DFT results

Task: estimate the HSE result for CdRe₂O₈ (cadmium rhenium oxide) [P3̄m1].
Answer: mean hole mass within the layers in HSE06 3.24 mₑ